Simulation summary

| Formula | Space group | Case | Method | Remark | Result |
|---|---|---|---|---|---|
| CaCu2S2 | P-3m1 | copper monovacancy (V_Cu) | a hydrogen-like model (on r²SCAN's band mass) | a hydrogen-like estimate | acceptor ionisation energy (E_A − E_V) 0.07 eV; trap depth of the deepest defect level, relative to the nearest band edge 0.07 eV |
| Lu2Hf2O7 | C2/m | interstitial fluorine atom (F_i) | r²SCAN, against HSE06's band edges | - | acceptor ionisation energy (E_A − E_V) 1.74 eV; trap depth of the deepest defect level, relative to the nearest band edge 1.74 eV |
| SmBi2O4Br | P4/mmm | calcium atom occupying a samarium lattice site (Ca_Sm) | r²SCAN, against HSE06's band edges | 4f levels left out | acceptor ionisation energy (E_A − E_V) 0.31 eV; trap depth of the deepest defect level, relative to the nearest band edge 0.31 eV |
| Cu2GeO3 | Cc | oxygen interstitial (O_i) | r²SCAN, against HSE06's band edges | - | acceptor ionisation energy (E_A − E_V) 1.08 eV; trap depth of the deepest defect level, relative to the nearest band edge 0.47 eV |
| Zn2Sn2Sb3As | C2 | germanium atom occupying an antimony lattice site (Ge_Sb) | a hydrogen-like model (on r²SCAN+rVV10's band mass) | a hydrogen-like estimate | acceptor ionisation energy (E_A − E_V) 0.02 eV; trap depth of the deepest defect level, relative to the nearest band edge 0.02 eV |
| Ca3Si2P4 | P21/c | Co on Si's site | r²SCAN, against HSE06's band edges | - | acceptor ionisation energy (E_A − E_V) 0.41 eV; trap depth of the deepest defect level, relative to the nearest band edge 0.41 eV |
| YAl7N8 | Cm | calcium atom occupying an aluminum lattice site (Ca_Al) | r²SCAN, against HSE06's band edges | - | acceptor ionisation energy (E_A − E_V) 0.97 eV; trap depth of the deepest defect level, relative to the nearest band edge 0.97 eV; photon energy ħω_max at the maximum of the defect emission band 2.84 eV; classical barrier for nonradiative carrier capture 2.82 eV |
| Pb5Zr4TiO15 | Cm | Lu on Zr's site | r²SCAN, against HSE06's band edges | - | acceptor ionisation energy (E_A − E_V) 0.32 eV; trap depth of the deepest defect level, relative to the nearest band edge 0.32 eV |
| MgO | - | sodium atom occupying a magnesium lattice site (Na_Mg) | r²SCAN, against HSE06's band edges | - | acceptor ionisation energy (E_A − E_V) 1.17 eV; trap depth of the deepest defect level, relative to the nearest band edge 1.17 eV |
| MgCdGe2P4 | I-4 | nitrogen atom occupying a phosphorus lattice site (N_P) | r²SCAN, against HSE06's band edges | - | acceptor ionisation energy (E_A − E_V) 2.13 eV; trap depth of the deepest defect level, relative to the nearest band edge 0.05 eV |
| zinc-blende InP | F-43m | Be on In's site | a hydrogen-like model (on r²SCAN+rVV10's band mass) | a hydrogen-like estimate | acceptor ionisation energy (E_A − E_V) 0.05 eV; trap depth of the deepest defect level, relative to the nearest band edge 0.05 eV |
| Be2Sn2AsP3 | C2 | gallium atom occupying a tin lattice site (Ga_Sn) | a hydrogen-like model (on r²SCAN's band mass) | a hydrogen-like estimate | acceptor ionisation energy (E_A − E_V) 0.03 eV; trap depth of the deepest defect level, relative to the nearest band edge 0.03 eV |
| Si(CN2)2 | Pn-3m | interstitial fluorine atom (F_i) | r²SCAN, against HSE06's band edges | - | acceptor ionisation energy (E_A − E_V) 2.50 eV; trap depth of the deepest defect level, relative to the nearest band edge 2.50 eV |